First-principles data

Compound  Space group  System  Functional  Remark  Isotropic hyperfine coupling constant of ¹⁷⁷Hf [MHz]  Dipolar ¹⁷⁷Hf hyperfine coupling constant T (A∥ = a_iso + 2T) [MHz]
monoclinic HfO₂  #14  substitutional Mo on the Hf site (Mo_Hf), charge -3, spin 1/2, about C1 symmetry, nucleus: Hf with 7 O at 1.99 to 2.41 Å and 1 Mo at 2.74 Å, 2.74 Å from the atom with the most spin  HSE06  hardly checked against measurements for such a metal; this charge is never the stable one; the isotropic part lacks core polarization  -20.3  -0.78